Computed values

Formula  Case  Theory  Remark  Specific resistance added to the clean boundary's [fΩ m²]  Specific resistance [fΩ m²]  Mean electron reflection probability (incident from the (1 -5 5) grain) [%]  Mean electron reflection probability (incident from the (-7 -1 1) grain) [%]  Landauer conductance per area [×10¹⁵ S/m²]
interstitial carbon impurity at the Σ17 asymmetric grain boundary (1 -5 5)/(-7 -1 1) in body-centred cubic molybdenum, misorientation angle 61.9°  rank 1 among 64 sites, lowest MLIP energy first, solute density 0.71 nm⁻²  r2SCAN + Landauer transport  this method missed its lab check on pure metals' clean boundaries  0.063  1.01  53.7  56.2  0.5415